Q: What does DD-PBE0 give for N on O's site in amorphous In-Ga-Zn oxide (In:Ga:Zn = 4:1:1) (at an O site originally bonded to In at 2.07 Å, In at 2.10 Å, In at 2.23 Å) (remark: a learned potential made the glass; not checked against measurements, and a related check on crystals missed; a single hole may be bound too weakly; one site in one model)?
A: The effective correlation energy U is -0.51 eV.

Task: estimate the r2SCAN meta-GGA result for substitutional N at the O site in a-InGaZnO with In:Ga:Zn = 3:1:2 (at an O position whose bonds to In were 2.10, 2.18, 2.21 and 2.27 Å long before the defect was created) (remark: a learned potential made the glass; not checked against measurements, and a related check on crystals missed; a single hole may be bound too weakly; one site in one model; includes a lasting rearrangement of the glass).
Answer: effective correlation energy U 0.06 eV

Q: What does r2SCAN+rVV10 give for a vacant S site near the amorphous HfO<sub>2</sub>/monolayer MoS<sub>2</sub> interface (1.5 Å into monolayer MoS<sub>2</sub> from interface 2, site bonded to 3 Mo) (remark: one site in one model; a nearby site is lower; a lower state of another sort isn't counted; a broken-symmetry spin state; the same calculation in HSE06 missed its lab check)?
A: The effective electron correlation energy, U_eff, of the defect in charge state -2 is 0.71 eV.

Task: estimate the HSE06 hybrid DFT result for interstitial H near the interfaces of the HfO<sub>2</sub>/SiO<sub>2</sub> stack on Si(001) (6.5 Å into the Si from interface 1, the upper (001) face of Si against SiO<sub>2</sub>, bonded to 2 Si at charge +1, bonded to 1 Si at charge -1) (remark: one site in one model; its depth differs with its charge; this method missed its lab check).
Answer: effective electron correlation energy, U_eff, of the defect in charge state 0 -0.23 eV

Task: estimate the HISS result for N on O's site in amorphous In-Ga-Zn oxide (In:Ga:Zn = 1:4:1) (at an O site originally bonded to Ga at 1.83 Å, Ga at 1.92 Å, Ga at 2.15 Å) (remark: a learned potential made the glass; not checked against measurements, and a related check on crystals missed; a single hole may be bound too weakly; one site in one model; includes a lasting rearrangement of the glass).
Answer: effective correlation energy U -0.27 eV

Task: estimate the r2SCAN meta-GGA result for an interstitial O<sub>2</sub> in amorphous InGaZnO_x (In:Ga:Zn = 2:3:1) (cavity-adjacent position occupied in the 0 charge state by spin-triplet O<sub>2</sub>, both O atoms uncoordinated by metal) (remark: a learned potential made the glass; not checked against measurements, and a related check on crystals missed; one site in one model).
Answer: effective correlation energy U -0.01 eV

Q: What does r2SCAN meta-GGA give for O-vacancy defect near the interface of an amorphous SiO<sub>2</sub> film on amorphous InGaZnO<sub>4</sub> (model #2) (within a-SiO<sub>2</sub>, 1.7 Å beyond interface 1, first shell of 2 Si) (remark: one site in one model; a nearby site is lower; a lower state of another sort isn't counted; includes a wider rearrangement of the stack; not converged with the cell's size; the same calculation in HSE06 missed its lab check)?
A: The effective electron correlation energy, U_eff, of the defect in charge state +1 is -0.61 eV.

Task: estimate the HSE06 hybrid DFT result for V_O near the interface of orthorhombic Hf<sub>0.5</sub>Zr<sub>0.5</sub>O<sub>2</sub> with its (100) face on amorphous SiO<sub>2</sub> (distance to interface 1 = 0.6 Å, in a-SiO<sub>2</sub>, nearest neighbors 1 × Hf, 1 × Si) (remark: one site in one model; includes a wider rearrangement of the stack; not converged with the cell's size; this method missed its lab check).
Answer: effective electron correlation energy, U_eff, of the defect in charge state +1 -2.83 eV

Task: estimate the r2SCAN meta-GGA result for a Si dangling bond (backed by two N and one O) near the interface of Si4O5N2 on Si(001) (4.1 Å into the amorphous Si4O5N2 from interface 1) (remark: one site in one model; the same calculation in HSE06 missed its lab check).
Answer: effective electron correlation energy, U_eff, of the defect in charge state 0 1.53 eV

Q: What does r2SCAN meta-GGA give for O_i defect in amorphous In-Ga-Zn oxide, cation ratio In:Ga:Zn = 1:2:1 (at a site where it rests at charge 0 as a peroxide ion, with O bonded to Ga at 1.91 Å, Zn at 1.94 Å, and O bonded to Ga at 1.87 Å) (remark: a learned potential made the glass; not checked against measurements, and a related check on crystals missed; a single hole may be bound too weakly; one site in one model)?
A: The effective correlation energy U is 0.22 eV.

Q: What does HSE06 (relaxed in HSE06) give for oxygen interstitial (O_i) in low-density amorphous InGaZnO<sub>4</sub>, density 5.24 g/cc (where at net charge 0 the defect is a peroxide dumbbell, its two O ends bound to In at 2.15/2.43 Å and 2.15/2.23 Å respectively) (remark: a learned potential made the glass; not checked against measurements, and a related check on crystals missed; one site in one model; includes a lasting rearrangement of the glass)?
A: The effective correlation energy U is -0.89 eV.

Q: What does r2SCAN meta-GGA give for an O vacancy near the SiO<sub>2</sub>/Si<sub>0.5</sub>Ge<sub>0.5</sub>(001) interface, Si<sub>0.5</sub>Ge<sub>0.5</sub> coherently strained to Si (within a-SiO<sub>2</sub>, 2.1 Å beyond interface 2, first shell of 2 Si) (remark: one site in one model; the defect moves or rebonds away from this site; the same calculation in HSE06 missed its lab check)?
A: The effective electron correlation energy, U_eff, of the defect in charge state +1 is -0.75 eV.